Simulation summary

Formula; Space group; Theory; Average distance between Y and its 12 nearest neighbours [Å]
YScB4; Immm; GGA-PBEsol; 2.610